{"formula": "a free-standing (110) film of 6 cation layers cut from tetragonal (P42/nmc) Hf0.5Zr0.5O2", "case": "indexed on a 3.6 × 3.6 × 5.2 Å cell, Hf and Zr in alternate planes, with 1 H2O taken up on each face per 26 Å² cell", "xc": "r²SCAN+rVV10", "remark": "not checked against measurements; it may have no barrier to the lower form; only metastable", "ΔE above the lowest-energy configuration found for the same film [meV per cation]": 171}
{"formula": "antipolar Pbca ZrO₂ (100) slab in vacuum (5 cation layers)", "case": "indexed with a = 10.1 Å, b = 5.3 Å, c = 5.1 Å, no adsorbates", "xc": "r²SCAN+rVV10", "remark": "not checked against measurements; it may have no barrier to the lower form; only metastable", "ΔE above the lowest-energy configuration found for the same film [meV per cation]": 145}